Calculated properties

* Ti2Mo6Al (space group C2/m): EAM (force field) bulk modulus 166 GPa
* EuPtGe(001) surface (space group P2_13), slab thickness = 12.9 Å: HISS density of states within about 0.2 eV of the Fermi level 0.359 states/eV per atom, spin polarisation near the Fermi level 6.21 %, largest spin moment on one atom 6.981 μB
* Cr3Si-type Ti3Pt: r²SCAN+D3(BJ) density of states within about 0.4 eV of the Fermi level 1.142 states/eV per atom
* Ba3Au4, thin film exposing the (010) face, ~12 Å thick: DFT (PBEsol) density of states within about 0.2 eV of the Fermi level 0.545 states/eV per atom
* Hf3Ti2N5 (space group I4/mmm), (110) surface, 8.8 Å film: mBEEF (remark: doubtful) density of states within about 0.2 eV of the Fermi level 0.453 states/eV per atom
* D022 TaPd3 (space group I4/mmm), Be substituting for Pd (site 2 of 2), 1 in 27: vdW-DF3-opt1 (remark: doubtful: it includes the strain energy of another functional's geometry) substitution energy 0.98 eV
* Cs3Ag3P2 (space group R-3m): PET-OMat-S+D3(BJ) (machine-learned potential) bulk modulus 20 GPa
* NaTlCdTe2 (space group C2/m), lithium substituting for cadmium, sublattice concentration 1/6: DFT (PBEsol) substitution energy -0.35 eV
* Mg4AuCu2Al (space group C2/m): hybrid DFT (HSE06) density of states within about 0.4 eV of the Fermi level 0.251 states/eV per atom
* EuAgP (space group P6_3/mmc), neutral interstitial nitrogen, 24-site supercell: DFT (PBEsol) spin polarisation near the Fermi level 97.64 %, net spin moment of the cell 54.97 μB, largest spin moment on one atom 6.772 μB
* PtPd3Se8 (space group C2/m): mBEEF computed band gap 0.00 eV
* ScV2B6 (space group P6/mmm): SevenNet-l3i5 (machine-learned potential) volume 8.4 Å³ per atom